CaGa6Rh in No. 123, neutral Ga vacancy defect / r2SCAN / change of the net moment by a vacancy: 0.00 μB
CoPd3Si8(111) in No. 221, no spin / r2SCAN / work function: 4.86 eV
Cu2GeO3 in Cc, C on O's site / the study of a defect (r²SCAN, against HSE06's band edges) / defect's formation energy in mid-gap, under the growth that favours it: 3.66 eV
Mg4Se3Te(01-18) in No. 166 / r2SCAN / surface energy: 0.36 J/m²
Be15CdSi16As32 in I-4 / r²SCANh / formation energy: -0.30 eV per atom
NiAs-type PdTe / r2SCAN / formation energy: -0.36 eV per atom [lab value: formation enthalpy -0.195 eV/atom (298 K)]
La5B4N9 in Pbcm / HSE06 / computed band gap: 2.20 eV
BrSe15Zn16 in No. 8 / PBEsol / shear modulus: 22 GPa / Young's modulus: 58 GPa
Be2GeN4Si in No. 31 / HSE06 / formation energy: -1.00 eV per atom
antiperovskite AlCSc3(110) in No. 221 / r²SCAN+rVV10 / surface energy: 2.03 J/m²
AgInMg2Te4 in No. 121 / r²SCAN with spin-orbit coupling / split-off energy of the valence edge in r2SCAN: 0.655 eV / spin splitting at the valence edge in r2SCAN: 0.000 meV / spin splitting at the conduction edge in r2SCAN: 0.000 meV / linear coefficient of the conduction edge's spin splitting in r2SCAN: 0.07 eV Å / share of Rashba's pattern in the conduction edge's spins in r2SCAN: 0.00 %
Ag7Al3 in Pmmn, (501) surface / r2SCAN / surface energy: 0.89 J/m²